compound, system, theory, remark, "vertical charge transition level (-2 → -3, at the charge--2 geometry) above the valence band edge of monolayer WSe2 [eV]", "E_rel (q: -2 → -3, after the vertical transition) [eV]", "vertical charge transition level (-3 → -2, at the charge--3 geometry) above the valence band edge of monolayer WSe2 [eV]", "E_rel (q: -3 → -2, after the vertical transition) [eV]", ΔQ (-2/-3) [amu^½ Å]
tungsten vacancy near the interface of amorphous HfO2 on monolayer WSe2, "monolayer WSe2 side of interface 2, 3.2 Å in, site with 6 Se neighbours", HSE06+D3(BJ), one site in one model; the carrier is trapped on other atoms nearby; not converged with the cell's size; a broken-symmetry spin state; this method missed its lab check, 1.40, 0.31, 0.90, 0.19, 3.6